{"formula": "SrO2", "sg": "Pnma", "xc": "HLE17", "hole mass (harmonic mean over directions) [m_e]": 2.010}
{"formula": "MgCN2", "sg": "R-3m", "case": "-1.5% (11-20) biaxial strain, out-of-plane dimension fixed", "xc": "DFT (r2SCAN)", "hole mass (harmonic mean over directions) [m_e]": 1.159, "energy relative to the unstrained cell [meV/atom]": 5.342, "mean in-plane stress, positive in tension [GPa]": -5.434}